DFT-r2SCAN gives K4ZnSb2 (space group R-3m, No. 166) (+2% biaxial strain in the (10-10) plane, other dimensions held) (remark: doubtful) a static permittivity of 8.

r2SCAN+D3(BJ) predicts that MgZn5Te6 (space group P3m1) (remark: doubtful: it includes the strain energy of another functional's geometry) has an energy of formation of -0.6 eV/atom.

HISS predicts that Mg2Cd2SSe3 (space group P3m1, No. 156) has a lowest optical phonon at the zone centre (negative if imaginary) of 34.59 cm⁻¹.

SevenNet-0 (machine-learned potential) predicts that CsLiHfF6 (space group P312, No. 149) has a volume of 19 Å³/atom.

DFT-PBEsol predicts that Ti2SiN (space group R3m, No. 160) has a density of states within about 0.2 eV of the Fermi level of 0.320 states/eV per atom, a mean Fermi velocity of 5.333 10⁵ m/s, a shear modulus (Hill average) of 124.3 GPa, a Young's modulus (Hill average) of 307.4 GPa, an elastic constant C11 of 328.7 GPa and an elastic constant C12 of 108.4 GPa.

r2SCAN+rVV10 predicts that P4SeS (space group P-1, No. 2) (remark: without LO-TO splitting) has a top optical phonon of 511 cm-1.

MACE-MPA-0 (machine-learned potential) gives lanthanum hafnate (space group C2/m, No. 12) (remark: without LO-TO splitting) a top optical phonon of 707 cm-1. As measured, La2Hf2O7 (pyrochlore, Fd-3m) has a highest zone-centre phonon of 755 cm⁻¹ (powder, highest Raman-active mode, F2g, Raman spectroscopy).

DFT-r2SCAN gives PbSi2CGe2 (space group P3m1, No. 156) an energy of formation of 0.4 eV/atom.

r2SCAN+rVV10 gives LaRuCoB2 (space group I-4m2, No. 119) a volume of 14 Å³/atom.

optB86b-vdW predicts that Ni3Sn-type MoRh3 has a density of states within about 0.2 eV of the Fermi level of 0.832 states/eV per atom.

DFT-r2SCAN predicts that Mg2SeTe (space group I-42d, No. 122) (-1.2% biaxial strain in the (001) plane) has a lowest optical phonon at the zone centre (negative if imaginary) of 65.58 cm⁻¹, a mean electronic relative permittivity of 4.672, a long-wavelength refractive index (mean over directions) of 2.162 and a birefringence (extraordinary less ordinary index) of 0.010.

DFT-r2SCAN gives CdHgS2 (space group P-4m2, No. 115) a density of 6.068 g/cm³, a mean distance to the nearest neighbour of 2.553 Å, a mean distance from Cd to its 4 nearest neighbours of 2.548 Å and a mean distance from Hg to its 4 nearest neighbours of 2.571 Å.